Calculated properties

a-Si3N4 with 4.3 NH2/nm² and 4.3 NH/nm², reaction NH2* + PhCOOH → C7H5O2* + NH3 (PhCOOH = benzoic acid), surface cell area 1.16 nm², p = 10 Pa by transition-state theory on r2SCAN+rVV10 (remark: not checked against measurements; its edge-sharing tetrahedra may be unusually reactive; one patch of a glass that a learned potential made; the slab has a lower form) => Arrhenius activation energy of desorption of the gaseous product (250 °C) 0.22 eV, log10 of the prefactor of desorption of the gaseous product in s⁻¹ (250 °C) 15.0, log10 of the rate constant of desorption of the gaseous product in s⁻¹ (250 °C) 12.8
a-SiO2 with a surface OH coverage of 4.1 per nm², reaction O-H* + HfI4 → O-HfI3* + HI at a full inhibitor layer of acetic acid (bound by AcOH + OH* → C2H3O2* + H2O; 3.4 per nm²), surface cell area 1.45 nm², p = 10 Pa by transition-state theory on ωB97M-V//r2SCAN+rVV10 (remark: not checked against measurements; one patch of a glass that a learned potential made; the slab has a lower form; with estimated vibrations) => Arrhenius activation energy of desorption of the gaseous product (250 °C) 0.45 eV, log10 of the rate constant of desorption of the gaseous product in s⁻¹ (250 °C) 10.9
hydroxylated monoclinic ZrO2(-111) facet bearing 4.5 bridging OH groups per square nanometer, reaction [C4H10O3P]H* + Ru(EtCp)2 → [C4H10O3P]Ru(EtCp)* + EtCpH (Ru(EtCp)2 = bis(ethylcyclopentadienyl)ruthenium) at a full inhibitor layer of butylphosphonic acid (bound by BuPO3H2 + OH* → PC4H10O3* + H2O; 4.5 per nm²), less one molecule per cell,, surface cell area 1.33 nm², p = 10 Pa by transition-state theory on ωB97M-V//r2SCAN+rVV10 (remark: not checked against measurements; the reference layer relaxed to a lower form; with estimated vibrations) => Arrhenius activation energy of desorption of the gaseous product (250 °C) 0.96 eV, log10 of the rate constant of desorption of the gaseous product in s⁻¹ (250 °C) 7.1
amorphous HfO2 with 6.7 OH per nm², reaction O-H* + MoO2Cl2 → O-MoO2Cl* + HCl at a full inhibitor layer of trimethoxy(propyl)silane (bound by Si(nPr)(OMe)3 + H* → SiC5H13O2* + CH4O; 2.5 per nm²), less one molecule per cell,, 1.19 nm² cell, gas at 10 Pa by transition-state theory on HSE06-D3(BJ)//r2SCAN+rVV10 (remark: not checked against measurements; one patch of a glass that a learned potential made; the separated products may be too high; with estimated vibrations) => Arrhenius activation energy of desorption of the gaseous product (400 °C) 0.37 eV, log10 of the rate constant of desorption of the gaseous product in s⁻¹ (400 °C) 12.9
bare W(110) surface, reaction C11H19O2* + H2O → Hthd + OH* at a full inhibitor layer of 2,2,6,6-tetramethyl-3,5-heptanedione (enol) (bound by Hthd → C11H19O2* + ½ H2; 1.3 per nm²), surface cell area 1.48 nm², p = 10 Pa by transition-state theory on r2SCAN+rVV10 (remark: this method missed its lab check on layers' densities and losses) => Arrhenius activation energy of desorption of the gaseous product (250 °C) 2.93 eV, log10 of the prefactor of desorption of the gaseous product in s⁻¹ (250 °C) 21.4, log10 of the rate constant of desorption of the gaseous product in s⁻¹ (250 °C) -6.8
amorphous Al2O3 with 7.2 OH per nm², reaction O-H* + B2H6 → O-B2H5* + H2, 1.11 nm² cell, gas at 10 Pa by transition-state theory on optB88-vdW//r2SCAN+rVV10 (remark: not checked against measurements; one patch of a glass that a learned potential made; other bonds change too; the slab has a lower form) => Arrhenius activation energy of desorption of the gaseous product (250 °C) 0.03 eV, log10 of the rate constant of desorption of the gaseous product in s⁻¹ (250 °C) 12.8
amorphous WO3 with 4.1 OH per nm² (a model of tungsten's native oxide), carrying the product of O-H* + MoO2Cl2 → O-MoO2Cl* + HCl, reaction MoO2Cl* + H2 → MoHO2* + HCl, surface cell area 1.46 nm², p = 10 Pa by transition-state theory on rev-vdW-DF2//r2SCAN+rVV10 (remark: not checked against measurements; one patch of a glass that a learned potential made; the precursor's own reaction is doubtful) => Arrhenius activation energy of desorption of the gaseous product (250 °C) 0.18 eV, log10 of the rate constant of desorption of the gaseous product in s⁻¹ (250 °C) 12.8
amorphous InGaZnO4 with 6.9 OH per nm², reaction O-H* + SiMe3(NMe2) → O-SiMe3* + HNMe2 (SiMe3(NMe2) = (dimethylamino)trimethylsilane), 1.16 nm² cell, gas at 10 Pa by transition-state theory on optB88-vdW//r2SCAN+rVV10 (remark: not checked against measurements; one patch of a glass that a learned potential made; the slab has a lower form) => Arrhenius activation energy of desorption of the gaseous product (250 °C) 0.53 eV, log10 of the rate constant of desorption of the gaseous product in s⁻¹ (250 °C) 10.7
pristine (100) surface of TiN, reaction [C2H3O2]* + Ru(C6H6)(chd) → [C2H3O2]Ru(C6H6)* + chd (Ru(C6H6)(chd) = (benzene)(1,3-cyclohexadiene)ruthenium) at a full inhibitor layer of acetic acid (bound by AcOH → C2H3O2* + ½ H2; 5.6 per nm²), surface cell area 1.78 nm², p = 10 Pa by transition-state theory on rev-vdW-DF2//r2SCAN+rVV10 (remark: not checked against measurements; a spectator ligand has slipped on or left its metal; with estimated vibrations) => Arrhenius activation energy of desorption of the gaseous product (250 °C) 0.38 eV, log10 of the rate constant of desorption of the gaseous product in s⁻¹ (250 °C) 12.2
Cu2O(100) model of the Cu native oxide, with 5.6 bridging OH sites per nm², reaction C5H7O2* + H2O → Hacac + OH* at a full inhibitor layer of acetylacetone (enol) (bound by Hacac + OH* → C5H7O2* + H2O; 2.8 per nm²), surface cell area 1.43 nm², p = 10 Pa by transition-state theory on HSE06-D3(BJ)//r2SCAN+rVV10 (remark: r2SCAN+rVV10 missed its lab check on layers' densities and losses) => Arrhenius activation energy of desorption of the gaseous product (250 °C) 0.63 eV, log10 of the rate constant of desorption of the gaseous product in s⁻¹ (250 °C) 11.2
bare Cu(111), reaction C6H4N3* + H2O → benzotriazole + OH* at a full inhibitor layer of benzotriazole (bound by benzotriazole → C6H4N3* + ½ H2; 4.7 per nm²), 1.48 nm² cell, gas at 10 Pa by transition-state theory on r2SCAN+rVV10 (remark: this method missed its lab check on layers' densities and losses; other bonds change too) => Arrhenius activation energy of desorption of the gaseous product (250 °C) 1.22 eV, log10 of the prefactor of desorption of the gaseous product in s⁻¹ (250 °C) 18.8, log10 of the rate constant of desorption of the gaseous product in s⁻¹ (250 °C) 7.1
a-TiO2 with a surface OH coverage of 4.1 per nm², reaction O-H* + Hf(NMe2)4 → O-Hf(NMe2)3* + HNMe2 (Hf(NMe2)4 = tetrakis(dimethylamido)hafnium) at a full inhibitor layer of trimethoxy(propyl)silane (bound by Si(nPr)(OMe)3 + H* → SiC5H13O2* + CH4O; 2.0 per nm²), surface cell area 1.46 nm², p = 10 Pa by transition-state theory on rev-vdW-DF2//r2SCAN+rVV10 (remark: not checked against measurements; one patch of a glass that a learned potential made; other bonds change too; with estimated vibrations) => Arrhenius activation energy of desorption of the gaseous product (250 °C) 0.58 eV, log10 of the rate constant of desorption of the gaseous product in s⁻¹ (250 °C) 12.4